{"compound": "the second intermediate in the aqueous cleavage of the Si-O bond of SiF3-OSi(OSiH3)3 (a cluster model of SiO2) by acid hydrolysis with H3O⁺", "system": "3 further explicit waters, etchant at 1 mol/L, associative path; at this point: adduct", "method": "ωB97M-V/SMD//B3LYP-D4", "Si-O Wiberg bond order (bond to the leaving group)": 0.67, "intrinsic atomic orbital charge on the central Si [e]": 2.02, "intrinsic atomic orbital charge on the leaving O [e]": -1.01}
{"compound": "first transition state in the aqueous cleavage of the Si-O bond of Si(OSiH3)(OH)F-OSiH3 (a cluster model of SiO2) by acid hydrolysis with H3O⁺", "system": "3 further explicit waters, etchant at 1 mol/L, associative path; at this point: Si-O forms", "method": "ωB97M-V/SMD//B3LYP-D4", "Si-O Wiberg bond order (bond to the leaving group)": 0.72, "intrinsic atomic orbital charge on the central Si [e]": 1.96, "intrinsic atomic orbital charge on the leaving O [e]": -1.02, "Si-O Wiberg bond order (forming bond)": 0.21}